DFT results

- tetragonal AuInSnTe$_{4}$ (I$\bar{4}$), with the lattice vectors of AgInSnTe$_{4}$: GGA-PBEsol (remark: doubtful: the gap is so narrow that the bands may be crossed or inverted) calculated band gap 0.09 eV
- TaSn2S3Se3 (P3m1), on the lattice of TaPt2S3Se3: HSE06+D3(BJ) calculated band gap 0.00 eV
- monoclinic CrHf$_{2}$N$_{4}$Nb (C2/m): r2SCAN meta-GGA magnetic moment 0.33 μB per atom
- Sc2NiInO6 (R3): CHGNet 0.3.0 (machine-learned potential) lowest optical phonon at the zone centre (negative if imaginary) 129.6 cm⁻¹
- orthorhombic Al$_{4}$CoCuRu$_{2}$ (Amm2), with the lattice vectors of Ti$_{4}$Ru$_{2}$CoCu: r2SCAN meta-GGA mean distance to the nearest neighbour 2.599 Å, mean distance from the Al site to its 14 nearest neighbours 2.810 Å
- tetragonal dinickel germanide (P4/nmm): r2SCAN meta-GGA density 8.692 g/cm³, mean distance to the nearest neighbour 2.318 Å, lattice constant a 3.490 Å, lattice constant c 5.962 Å, shortest distance from Ni to another atom 2.298 Å
- LiScPdGe (F-43m): HSE06 hybrid DFT calculated band gap 0.80 eV
- Zr2Nb2CN (P3m1): PET-OMAD-S (machine-learned potential) (remark: without LO-TO splitting) highest zone-center phonon 592 cm⁻¹
- tetragonal B$_{2}$N$_{4}$PSc$_{3}$ (I$\bar{4}$m2): GGA-PBEsol volume 11.8 Å³ per atom
- trigonal Hg$_{5}$MgSeTe$_{5}$ (P3m1), [1$\bar{1}$00] axis strained uniaxially by -0.75%: HSE06 hybrid DFT calculated smallest direct gap 0.181 eV
- rhombohedral LiSe$_{2}$V (R3m), +1.5% biaxial (0001) strain at constant perpendicular cell length: mBJ electron effective mass 0.93 electron masses
- orthorhombic Co$_{6}$CrW (Pmm2): GGA-PBEsol (remark: doubtful) volume 10.7 Å³ per atom
- monoclinic nickel germanide (C2/m), (001) in-plane biaxial strain of +1%: MACE-MPA-0 (machine-learned potential) energy relative to the unstrained cell 1.929 meV/atom, mean in-plane stress, positive in tension 2.233 GPa
- triclinic Ag$_{3}$AuSb$_{4}$Te$_{4}$ (P$\bar{1}$), P$\bar{1}$-type order, 33% pairs of dissimilar atoms: PET-OMat-S (machine-learned potential) volume 29.3 Å³ per atom
- monoclinic AgAuK$_{2}$P$_{2}$Rb$_{2}$ (Pm), +1.5% biaxial (010) strain at constant perpendicular cell length: M06 calculated smallest direct gap 2.467 eV
- rhombohedral potassium hexafluorophosphate (R$\bar{3}$), +1.8% shear deformation between [0001] and [11$\bar{2}$0]: evGW0@r²SCAN (remark: doubtful: the cell may not be fully relaxed) calculated band gap 13.18 eV
- rhombohedral AgAsI$_{6}$Li$_{2}$ (R$\bar{3}$), at 6 gigapascals: GGA-PBEsol volume 25.6 Å³ per atom
- orthorhombic Ca$_{2}$In (Cmcm), at 4.5 gigapascals: TASK (remark: doubtful: the cell's symmetry or starting geometry may have kept it from a lower structure) density of states within about 0.2 eV of the Fermi level 0.546 states/eV per atom
- PdPt2NiGe2 (P3m1), at 3 GPa: r2SCAN meta-GGA change in volume -1.800 %
- rhombohedral CN$_{4}$NbZr$_{4}$ (R3m), (0001) in-plane biaxial strain of +3.6%: r2SCAN meta-GGA volume 12.5 Å³ per atom
- orthorhombic perovskite strontium molybdate(IV) (Imma), [001] axis strained uniaxially by +1.5%: r2SCAN meta-GGA volume 12.6 Å³ per atom
- orthorhombic Mg$_{2}$NiO$_{4}$ (Cmmm): r2SCAN meta-GGA volume 9.9 Å³ per atom
- trigonal Co$_{5}$Pd$_{2}$Pt$_{3}$ (P3m1): PET-OMat-S (machine-learned potential) bulk modulus 195 GPa
- hexagonal BGaN$_{2}$ (P$\bar{6}$m2): BEEF-vdW (remark: doubtful: it relaxed to a cell whose proportions differ from the given one's by over 8%) calculated band gap 1.80 eV
- rhombohedral BiFeO$_{6}$SnSr (R3), with the lattice vectors of SrBiFeTiO$_{6}$: PBEsol+DMFT largest lasting moment of a d shell in the paramagnet 4.688 μB, largest instantaneous moment of a d shell 4.717 μB
- MgHg3Se4 (Pc): HSE06 hybrid DFT calculated band gap 0.62 eV
- orthorhombic C$_{2}$H$_{6}$Cl$_{5}$SeTa (Cmc2$_{1}$), +3.38% shear deformation between [001] and [100]: PBE0 calculated band gap 3.98 eV
- CaCd2O3 (Cmmm): rev-vdW-DF2 density of states within about 0.2 eV of the Fermi level 0.127 states/eV per atom
- tetragonal Co$_{3}$Rh$_{5}$ (P4/mmm): PBEsol+DMFT largest lasting moment of a d shell in the paramagnet 0.802 μB, largest instantaneous moment of a d shell 1.696 μB, mass enhancement of the quasiparticles 1.817
- monoclinic MoPt$_{3}$Te$_{8}$ (C2/m): rev-vdW-DF2 (remark: doubtful: the average over energy may be far from the value at the Fermi level itself, and can even change the other way) density of states within about 0.4 eV of the Fermi level 0.509 states/eV per atom
- marcasite-type FeSe2 (Pnnm): r2SCAN meta-GGA calculated band gap 0.76 eV; vs observed: band gap 0.9 eV
- tetragonal CsCu$_{2}$P (I4$_{1}$/amd): GLLB-SC (remark: doubtful) hole mass (harmonic mean over directions) 0.933 m_e